{"compound": "TiVSi4(010) surface", "space_group": "P2/c", "system": "16.9 Å thick film", "method": "GGA-PBEsol", "DOS near E_F (about ±0.2 eV) [states/eV per atom]": 0.644}
{"compound": "CeSn3", "system": "thin (111)-oriented layer, approximately 8 Å thick", "method": "GGA-PBEsol", "DOS near E_F (about ±0.2 eV) [states/eV per atom]": 1.999}
{"compound": "barium zirconium trisulfide (BaZrS3)", "space_group": "P3m1", "system": "(11-20) face, 8.9 Å thick film", "method": "GGA-PBEsol", "electron affinity χ [eV]": 2.77}
{"compound": "BaZrTe6", "space_group": "Amm2", "system": "2D sheet, layer number N = 1", "method": "PBE+D3(BJ)", "ΔH_f [eV atom⁻¹]": -0.63}
{"compound": "Zn4CdSSe2Te2", "space_group": "Cm", "method": "PET-OMat-S (machine-learned potential)", "bulk modulus B_0 [GPa]": 49}
{"compound": "Mg2AsCl(11-20) surface", "space_group": "R3m", "system": "10.9 Å thick film", "method": "LAK", "ionisation energy [eV]": 4.72}
{"compound": "Ru3Pt(100) surface", "space_group": "Imm2", "system": "5.4 Å thick film", "method": "r²SCAN", "surface formation energy [J m-2]": 3.01}
{"compound": "Al3NPSb", "space_group": "Cm", "system": "(010) surface, 3.6 Å film", "method": "r2SCAN+D3(BJ)", "electron affinity χ [eV]": 3.63}
{"compound": "molybdenum(IV) selenide (MoSe2)", "space_group": "P21/m", "system": "2D sheet, layer number N = 1", "method": "MACE-MPA-0+D3(BJ) (machine-learned potential)", "ΔH_f [eV atom⁻¹]": -0.50}
{"compound": "Co", "space_group": "Im-3m", "method": "GGA-PBE", "net magnetization [μ_B/atom]": 1.74, "experimental value": "saturation moment per atom = 1.41 μB (bcc)"}
{"compound": "Li5Sn2", "space_group": "R-3m", "system": "neutral Li vacancy (next to 5 Li and 3 Sn), 28-atom cell", "method": "r²SCAN", "average outward displacement of the defect's nearest neighbors [Å]": -0.152, "greatest distance moved by any host atom [Å]": 0.242}
{"compound": "BiSbSTe2", "space_group": "R3m", "system": "2D sheet, 2-layer stack", "method": "PBEsol+D3", "remark": "doubtful", "ionisation energy [eV]": 4.91}
{"compound": "Ni2Ag3", "space_group": "C2/m", "method": "PET-OMat-S (machine-learned potential)", "ΔH_f [eV atom⁻¹]": 0.18}
{"compound": "GeSi2C2Sn", "space_group": "Cm", "method": "GGA-PBEsol", "DOS near E_F (about ±0.4 eV) [states/eV per atom]": 0.180}
{"compound": "gallium(III) antimonide (GaSb)", "space_group": "I-4m2", "system": "(100) face, 8.2 Å thick film", "method": "r²SCAN", "surface formation energy [J m-2]": 0.45}
{"compound": "HfSnSe4", "space_group": "P2/m", "method": "GGA-PBE", "remark": "doubtful: it includes the strain energy of another functional's geometry", "ΔH_f [eV atom⁻¹]": -0.77}
{"compound": "Nb2CAl", "space_group": "R-3m", "system": "P substituting for C, 1 in 7", "method": "PET-OMat-S (machine-learned potential)", "substitution energy [eV]": 1.21}
{"compound": "HfZr2SnO8", "space_group": "I-4", "method": "r²SCAN", "remark": "doubtful: it includes the strain energy of another functional's geometry", "ΔH_f [eV atom⁻¹]": -3.31}
{"compound": "Bi2Sb2SeS3Te2", "space_group": "Pm", "system": "2D sheet, layer number N = 1", "method": "HSE06@PBE", "remark": "doubtful", "ionisation energy [eV]": 5.99}
{"compound": "InGaMgO4", "space_group": "R3m", "method": "SevenNet-0 (machine-learned potential)", "volume [A^3/atom]": 12.0}
{"compound": "FeB-type hafnium monosilicide(100) surface", "space_group": "Pnma", "system": "6.8 Å thick film", "method": "GGA-PBEsol", "E_vac − E_F [eV]": 2.95}
{"compound": "Si2Ge3C3", "space_group": "R3m", "method": "GFN1-xTB (tight binding)", "volume [A^3/atom]": 14.7}
{"compound": "CoNiGeSi", "space_group": "Pmc21", "method": "GGA-PBEsol", "remark": "without LO-TO splitting", "highest phonon wavenumber at q = 0 (without LO–TO splitting) [cm-1]": 402}
{"compound": "TaMo3N4", "system": "thin (10-10)-oriented layer, roughly 7 Å in thickness, outermost N sites occupied by As", "method": "GGA-PBE", "DOS near E_F (about ±0.2 eV) [states/eV per atom]": 0.629}